DFT results

| formula | case | functional | remark | result |
|---|---|---|---|---|
| gaseous GeF4(thf) | name: tetrafluoro(tetrahydrofuran)germanium | ωB97M-V//ωB97X-D3(BJ) | - | O 2p character of the orbital vacated on vertical ionization 59 %; H 1s character of the orbital vacated on vertical ionization 21 %; C 2p character of the orbital vacated on vertical ionization 14 %; rms radius of the hole orbital for vertical ionization 1.6 angstrom |
| gaseous OsO3F2 | name: difluorotrioxoosmium | ωB97M-V//ωB97X-D3(BJ) | spin-contaminated | O 2p character of the orbital vacated on vertical ionization 91 %; F 2p character of the orbital vacated on vertical ionization 7 %; rms radius of the hole orbital for vertical ionization 1.8 angstrom |
| gaseous MoO2Cl2 | name: dichlorodioxomolybdenum | ωB97M-V//ωB97X-D3(BJ) | - | O 2p character of the orbital vacated on vertical ionization 96 %; rms radius of the hole orbital for vertical ionization 1.6 angstrom |
| gaseous BH(OH)2 | name: dihydroxyborane | ωB97M-V//ωB97X-D3(BJ) | - | O 2p character of the orbital vacated on vertical ionization 96 %; rms radius of the hole orbital for vertical ionization 1.4 angstrom |
| gaseous Ge(OMe)2 | name: dimethoxogermanium | ωB97M-V//ωB97X-D3(BJ) | - | O 2p character of the orbital vacated on vertical ionization 42 %; Ge 4s character of the orbital vacated on vertical ionization 25 %; Ge 4p character of the orbital vacated on vertical ionization 20 %; H 1s character of the orbital vacated on vertical ionization 5 %; C 2p character of the orbital vacated on vertical ionization 4 %; rms radius of the hole orbital for vertical ionization 1.8 angstrom |
| gaseous TeOBr2 | name: dibromooxotellurium | ωB97M-V//ωB97X-D3(BJ) | - | O 2p character of the orbital vacated on vertical ionization 65 %; Br 4p character of the orbital vacated on vertical ionization 22 %; Te 5s character of the orbital vacated on vertical ionization 6 %; Te 5p character of the orbital vacated on vertical ionization 6 %; rms radius of the hole orbital for vertical ionization 1.9 angstrom |
| gaseous EtCOOH | name: propionic acid | ωB97M-V//ωB97X-D3(BJ) | - | O 2p character of the orbital vacated on vertical ionization 84 %; C 2p character of the orbital vacated on vertical ionization 11 %; rms radius of the hole orbital for vertical ionization 1.4 angstrom |
| gaseous CoO(OH) | name: hydroxooxocobalt | ωB97M-V//ωB97X-D3(BJ) | spin-contaminated | O 2p character of the orbital vacated on vertical ionization 79 %; Co 3d character of the orbital vacated on vertical ionization 20 %; rms radius of the hole orbital for vertical ionization 1.3 angstrom |
| gaseous Zr(OiPr)4 | name: tetraisopropoxozirconium | ωB97M-V//ωB97X-D3(BJ) | - | O 2p character of the orbital vacated on vertical ionization 74 %; H 1s character of the orbital vacated on vertical ionization 13 %; C 2p character of the orbital vacated on vertical ionization 11 %; rms radius of the hole orbital for vertical ionization 2.4 angstrom |
| gaseous MoO2FCl | name: chlorofluorodioxomolybdenum | ωB97M-V//ωB97X-D3(BJ) | - | O 2p character of the orbital vacated on vertical ionization 96 %; rms radius of the hole orbital for vertical ionization 1.6 angstrom |
| gaseous POCl3 | name: phosphoryl chloride | ωB97M-V//ωB97X-D3(BJ) | - | O 2p character of the orbital vacated on vertical ionization 63 %; Cl 3p character of the orbital vacated on vertical ionization 34 %; rms radius of the hole orbital for vertical ionization 1.7 angstrom |
| gaseous Zn(OH)(dmap) | name: (1-dimethylamino-2-propoxo)(hydroxo)zinc | ωB97M-V//ωB97X-D3(BJ) | - | O 2p character of the orbital vacated on vertical ionization 74 %; H 1s character of the orbital vacated on vertical ionization 12 %; C 2p character of the orbital vacated on vertical ionization 7 %; rms radius of the hole orbital for vertical ionization 1.5 angstrom |
| gaseous SeO2Cl | name: chlorodioxoselenium | ωB97M-V//ωB97X-D3(BJ) | spin-contaminated | O 2p character of the orbital vacated on vertical ionization 63 %; Cl 3p character of the orbital vacated on vertical ionization 14 %; Se 4p character of the orbital vacated on vertical ionization 10 %; Se 4s character of the orbital vacated on vertical ionization 10 %; rms radius of the hole orbital for vertical ionization 1.7 angstrom |
| gaseous MgCl(OiPr) | name: chloro(isopropoxo)magnesium | ωB97M-V//ωB97X-D3(BJ) | - | O 2p character of the orbital vacated on vertical ionization 67 %; H 1s character of the orbital vacated on vertical ionization 16 %; C 2p character of the orbital vacated on vertical ionization 13 %; rms radius of the hole orbital for vertical ionization 1.4 angstrom |